Simulation summary

Calculations on the reaction MoF6(g) + 3 chd(g) → Mo(s) + 3 C6H6(g) + 6 HF(g) (chd: 1,3-cyclohexadiene) with ωB97M-V with measured sublimation enthalpies (remark: this method missed its lab check) yield a reaction enthalpy at 298 K of -1.32 eV.
With CCSD(T) with measured sublimation enthalpies, we obtain for the reaction Ru(C2H5)Cp(CO)2(g) + 7 (CH3)2NNH2(g) → Ru(s) + 7 CH3NCH2(g) + 7 HCN(g) + 2 CO(g) + 12 H2(g) a reaction enthalpy at 298 K of 9.32 eV.